Simulation summary

rev-vdW-DF2 run on HCOO* on Ru(10-15) at an EtCp precoverage of 1.8 nm⁻², 1.69 nm² cell finished: shortest bond from adsorbate O to surface Ru = 2.09 Å, longest O-C bond length within the adsorbate = 1.27 Å, C-H bond length within the adsorbate = 1.11 Å